Simulation summary

The etch step *Zr + *OH + HF(g) + H2O(g) → *Zr-F + H2O(g) + H2O(g) (HF turning OH into H2O, with H2O as the proton's relay) on ZrO₂(001) (monoclinic phase), hydroxylated with 7.5 bridging OH/nm² (1.07 nm² supercell) was studied in r²SCAN+rVV10 (remark: charges from the smooth valence density), where its net Bader charge on the F atom involved in the reaction at the transition state equals -0.78 e.

Within r²SCAN+rVV10, the ligand transfer F* + In(CH3)3 → CH3* + InF(CH3)2, which hands CH3 to a top In atom (originally bonded to 3 O and 3 F) on bixbyite-structure In₂O₃(111) fluorinated to 3.4 F per nm² (surface unit cell of 1.78 nm²) is found to have a Bader charge of the reacting F at the TS of -0.81 e and a Bader charge of the reacting C at the TS of -0.39 e.

Within r²SCAN+rVV10, the etch step *TaO + *F → TaOF(g) (the Ta is an adatom, and takes F from the terrace) on Ta(110) bearing 0.8 terrace F per nm² (surface unit cell of 1.23 nm²) is found to have a Bader charge of the reacting F at the TS of -0.82 e.